DFT results

crystal & system & theory & remark & mean energy of the lowest majority-spin Ce f level in the conduction band (above the valence band edge) [eV] & bottom of the lowest majority-spin Ce f level in the conduction band (above the valence band edge) [eV] & top of the lowest majority-spin Ce f level in the conduction band (above the valence band edge) [eV] & filling of the lowest majority-spin Ce f level in the conduction band [%] & share on Ce of the lowest majority-spin Ce f level in the conduction band [%] \\
\hline
MgZnO$_2$ (Pmc21) with 12.5% of the Mg sites occupied by Ce (2.6×10²¹ cm⁻³) & chemically ordered alloy, periodic neutral impurities, r2SCAN lattice of the undoped host, spin-orbit coupling neglected & LAK on r²SCAN geometries & not checked against measurements & 3.64 & 3.59 & 3.66 & 100 & 96 \\